Simulation summary

Compound  Symmetry  System  Method  Result  measured
cubic Na4CaCd12In12  I-43m  -  r2SCAN  magnetic moment 0.0 μB per atom  -
NaWO3  Pm-3m  -  r2SCAN  theoretical band gap 0.0 eV  -
orthorhombic ZnTaNbO6  Pbcn  -  HSE06  theoretical band gap 4.6 eV  -
tetragonal Be3SiAs2Se2  P-4m2  -  r2SCAN  lattice thermal conductivity in its best direction at 300 K by the Boltzmann equation in r2SCAN 90.18 W/(m K)  -
InGeTe2  P4/mmm  -  PBEsol  formation energy -0.2 eV per atom  -
cubic boron monophosphide  -  carriers: both  a model fitted to full electron-phonon transport (PBEsol, on bands fitted to HSE06's)  best power factor with electrons, as a mean over directions, by a model fitted to full matrix elements 210 μW/(cm K²)  -
NaPd2Te3  R3m  -  linear response in r2SCAN  electron-phonon coupling λ 0.67  -
rhombohedral lutetium oxide bromide  R-3m  -  r2SCAN+rVV10  magnetic moment 0.0 μB per atom  -
orthorhombic LiPd4O5  Pmmm  -  r2SCAN  formation energy -0.8 eV per atom  -
cubic LiSc3C  Pm-3m  -  r2SCAN  formation energy -0.2 eV per atom  -
orthorhombic Ti2NbCd3  Amm2  -  r2SCAN  density 7.57 g/cm³; cohesive energy 3.18 eV/atom; states at Fermi level 0.664 per eV per atom  -
monoclinic GeSeS  P21/c  -  vdW-DF-cx  density 4.01 g/cm³; energy above competing phases 13 meV/atom  GeSeS (α): density = 4 g/cm³
tetragonal LaIr2CdBi2  P-4m2  -  Meep, on r2SCAN+rVV10  wire-grid extinction ratio at 248 nm 33.8 dB; wire-grid transmittance at 248 nm 45 %  -
monoclinic NaBaMgGeN3  C2/m  -  r2SCAN  volume 15 Å³ per atom  -
orthorhombic Mn2PtO6  Pbcn  -  r2SCAN+U  shear modulus 127 GPa; Young's modulus 322 GPa  -
tetragonal TlYTe4  P4/nmm  -  r2SCAN+rVV10  formation energy -0.8 eV per atom  -